{"compound": "corundum (alumina)", "system": "Ni_Al, net spin 0 μB at charge +1 and 1 μB at charge 0", "method": "HISS", "remark": "the carrier changes its orbital on the way; such barriers missed their lab check, and real ones can be far lower", "classical capture barrier from the configuration-coordinate curves (hole capture at charge 0) [eV]": 0.04, "Marcus capture barrier (hole capture at charge 0) [eV]": 0.03}
{"compound": "zinc-blende indium phosphide", "space_group": "F-43m", "system": "In_P, in its lowest form at each charge", "method": "r²SCAN", "remark": "the spin is unsure", "transition level above valence band (0/-1) [eV]": 0.77, "pressure coefficient of the transition level's height above the valence band (0/-1) [meV/GPa]": -1, "pressure coefficient of the transition level's depth below the conduction band (0/-1) [meV/GPa]": 86}
{"compound": "benzotriazole adsorbed on bare monoclinic HfO2(-111)", "system": "coverage 0.76 per nm², intact", "method": "HSE06-D3//r2SCAN+rVV10", "remark": "at best metastable, as a reacted form is lower in r2SCAN+rVV10", "adsorption energy (negative if bound) [eV]": -1.78}
{"compound": "uncovered (0001) face of cobalt", "system": "surface Co atom (bonded to 9 Co, and to C of the adsorbate; level with the adsorbate-free surface's top heavy atom; one of 2 alike) beside intact adsorbed C2H4, coverage 1.19 per nm²", "method": "RPBE ΔSCF on r2SCAN+rVV10 geometries", "remark": "about the mean of a spin-split line", "core-level Co 2p3/2 binding-energy shift (relative to the substrate's own line) [eV]": -0.14}
{"compound": "wet-etch step in which aqueous NH2O⁻ breaks the SiH-Si bond at a Si(111)-like corner of the H-capped Si10 cage", "system": "3 further explicit waters, etchant at 1 mol/L, associative path", "method": "PBE0-D3(BJ)/SMD//B3LYP-D4", "remark": "this method missed its lab check; no saddle was found, so a constrained structure stands in for it", "Gibbs energy of the second transition state relative to the separated reactants (Si-Si breaks, 25 °C) [kJ/mol]": 59.2}
{"compound": "1T-hafnium disulfide", "space_group": "P-3m1", "system": "Bi_S", "method": "HSE", "remark": "a charge may not be stable; not checked against measurements", "emission width at 300 K (hole capture at charge -1) [eV]": 0.36}
{"compound": "rutile GeO2", "space_group": "P42/mnm", "system": "Si on Ge's site next to a vacancy of Ge, charge -2, spin 1, about C1 symmetry, nucleus: O with 1 Si at 1.80 Å and 1 Ge at 1.93 Å, 4.16 Å from the atom with the most spin", "method": "DD-PBE0 on HSE06 geometries", "isotropic ¹⁷O hyperfine coupling a [MHz]": -29.0, "axial ¹⁷O hyperfine coupling b (A∥ = a + 2b) [MHz]": -65.4, "net spin on the atom (in its Voronoi cell) [electrons]": 0.852}
{"compound": "amorphous Ni36Al54C10", "system": "melt-quenched", "method": "r2SCAN on PBEsol geometries", "remark": "some light atoms bonded to each other; not fully relaxed; a learned potential made the glass", "rough share of the projected density of states at the Fermi level (on Ni) [%]": 79, "rough share of the projected density of states at the Fermi level (on Al) [%]": 15, "rough share of the projected density of states at the Fermi level (on C) [%]": 6}
{"compound": "crystalline InGaZnO4 (R3m) at a substitutional Ce doping level of 1.4×10²¹/cm³ (Zn-site fraction 11.1%)", "system": "crystal with Ga and Zn in separate layers, periodic array of neutral dopants, at the undoped r2SCAN lattice, no spin-orbit coupling", "method": "TASK on r2SCAN geometries", "remark": "not checked against measurements", "mean energy of the second-lowest majority-spin Ce f level in the conduction band (above the valence band edge) [eV]": 5.02, "bottom of the second-lowest majority-spin Ce f level in the conduction band (above the valence band edge) [eV]": 4.58, "top of the second-lowest majority-spin Ce f level in the conduction band (above the valence band edge) [eV]": 5.35, "filling of the second-lowest majority-spin Ce f level in the conduction band [%]": 0.0, "share on Ce of the second-lowest majority-spin Ce f level in the conduction band [%]": 87}
{"compound": "hydroxylated bixbyite In2O3(111), with 3.4 bridging OH per nm²", "system": "O atom (bonded to C, and to In of the surface) of intact adsorbed HCOOH, coverage 0.56 per nm²", "method": "PBEsol ΔSCF on r2SCAN+rVV10 geometries", "remark": "not checked against measurements; at best metastable, as a reacted form is lower", "core-level O 1s binding-energy shift (relative to O bonded to C in gaseous HCOOH) [eV]": -3.73}
{"compound": "proton-transfer transition state of the gas-phase ligand exchange SnCl4 + (CH3)3CNH2 → Sn((CH3)3CNH)Cl3 + HCl", "system": "singlet path", "method": "ωB97X-D3(BJ)", "Sn-Cl distance (breaking bond) [Å]": 3.38, "Sn-Cl Mayer bond order (breaking bond)": 0.16, "H-N distance (breaking bond) [Å]": 1.38, "H-N Mayer bond order (breaking bond)": 0.28, "Sn-N distance (forming bond) [Å]": 2.04, "Sn-N Mayer bond order (forming bond)": 0.82}
{"compound": "bare β-Si3N4(0001)", "system": "C atom (in C8H21N2Si; bonded to 2 H, C and N; one of 4 alike) of reacted SiH2(NEt2)2 (split into C8H21N2Si (on N and Si) and H (on Si)), coverage 0.67 per nm²", "method": "PBEsol ΔSCF on r2SCAN+rVV10 geometries", "remark": "its lab check passed, but had no case like this; the surface is metastable, as it has a lower form; other products may be lower", "core-level C 1s binding energy (from the vacuum level of the adsorbate-free surface, calibrated to one measured line) [eV]": 291.76}
{"compound": "adsorbed TaCl5 on bare Ni(111)", "system": "coverage 1.20 per nm², intact", "method": "rev-vdW-DF2", "remark": "the same calculation in r2SCAN+rVV10 missed its lab check", "adsorption energy (negative if bound) [eV]": -2.53}
{"compound": "a-In–Ga–Zn–O with cation ratio In:Ga:Zn = 2:1:2", "system": "In atom (bonded to 5 O; 3.43 Å from the defect) at an O vacancy holding one H (charge +1; as H on metal; the missing O was bonded to 2 Ga and 1 Zn; nearest metals Ga at 1.7 Å, Zn at 2.1 Å, Ga at 2.8 Å, Zn at 2.9 Å and In at 3.4 Å)", "method": "r²SCAN", "remark": "such values missed their lab check, which had only other elements; a learned potential made the glass; includes a lasting rearrangement of the glass", "quadrupole coupling C_Q of ¹¹⁵In [MHz]": 106, "field-gradient asymmetry η": 0.12}
{"compound": "gaseous Hf(OMe)4(OH2)", "system": "name: aquatetramethoxohafnium", "method": "G0W0@ωB97X-D3(BJ)//ωB97X-D3(BJ)", "remark": "not checked against measurements", "binding energy of occupied level 13 (counted from the highest, with levels of like energy grouped) [eV]": 21.6, "binding energy of occupied level 14 (counted from the highest, with levels of like energy grouped) [eV]": 29.7, "binding energy of occupied level 15 (counted from the highest, with levels of like energy grouped) [eV]": 33.0}
{"compound": "layered hexagonal (held flat) AlN with C on 2.08% of the anion sites and O on 2.08% of the anion sites", "system": "stress-free, Al48CN46O cell", "method": "r2SCAN+rVV10", "mean Bader charge of Al [e]": 2.53, "mean Bader charge of N [e]": -2.53, "mean Bader charge of C [e]": -3.20, "mean Bader charge of O [e]": -1.80}